| compound | space group | system | theory | remark | result | expt. |
|---|---|---|---|---|---|---|
| LaIr2GeSi (100) surface | I4mm | d_slab = 8.3 Å | r2SCAN | - | density of states N(E) averaged over approximately E_F ± 0.2 eV 0.411 states/eV per atom | - |
| BiPO4 | Cmcm | - | TM | - | calculated band gap 3.95 eV | BiPO4 (phase not stated): band gap 3.7 eV |
| Zr7C3N4 | Cm | neutral Zr vacancy (site 1 of 7), 42-atom cell, from the pure elements | PBEsol | - | E_f 6.59 eV | - |
| HfCo6Ga5 intermetallic | Cmmm | (010) surface, d_slab = 18.3 Å | HSE06 | doubtful: it includes the strain energy of another functional's geometry | surface energy γ 0.71 J m-2 | - |
| Pu2AsP | P4/mmm | - | HSE06 | doubtful: it includes the strain energy of another functional's geometry | ΔE_mix vs. Fm-3m PuAs and Fm-3m PuP -129.9 meV/atom | - |
| Ba2Sr7 | P-3m1 | (10-11) surface, 10.5 Å film | WC | - | density of states N(E) averaged over approximately E_F ± 0.2 eV 0.842 states/eV per atom | - |
| CrAl8 intermetallic | I4/mmm | (001) surface, d_slab = 5.9 Å | PET-OMat-S (machine-learned potential) | - | surface energy γ 1.13 J m-2 | - |
| Cd5S2Se2Te | Cm | - | r2SCAN+SOC | - | calculated band gap 0.74 eV | - |